| Formula | Space group | System | Theory | Remark | Result |
|---|---|---|---|---|---|
| MgZn2S2Se | I-4m2 | shear strain of +1.5% between the [110] and [001] directions | WC | - | calculated band gap E_g 1.83 eV |
| MgCd3S2Se2 | R3m | at 1.5 GPa | HISS | - | calculated band gap E_g 2.26 eV |
| SbN | C2/m | - | r2SCAN+D3(BJ) | - | calculated band gap E_g 1.50 eV |
| Be3CdSe2Te2 | Fmm2 | - | DFT-PBEsol | - | bulk modulus B 62 GPa |
| Sr2Mg2HfScPd4 | C222 | - | DFT-PBEsol | without LO-TO splitting | ω_max(Γ) 294 cm⁻¹ |
| Ag2CdSnTe3Se | Cm | - | LMBJ | - | directionally averaged hole effective mass (harmonic mean) 0.241 m₀ |
| HfAu2Mg | P4/mmm | - | SevenNet-l3i5 (machine-learned potential) | - | lowest zone-centre optic mode frequency (negative when imaginary) 57.67 cm⁻¹ |
| NaSbTi2O6 | C2/m | - | MACE-MPA-0 (machine-learned potential) | - | bulk modulus B 70 GPa |
| InAl2P2N | Imm2 | - | MN15-L | - | conduction-band effective mass 0.21 m₀ |
| Mg2VTaN4 | P2/m | - | DFT-r2SCAN | - | V/N 10.0 Å3/atom |
| Y2Ag2Te | Amm2 | - | DFT-HSE06 | - | D(E) averaged from about 0.4 eV below to about 0.4 eV above E_F 0.712 states/eV per atom |
| AlB2N3 | P3m1 | -1% biaxial strain in the (11-20) plane | GW (G₀W₀@r2SCAN) | - | calculated min. direct gap 6.196 eV |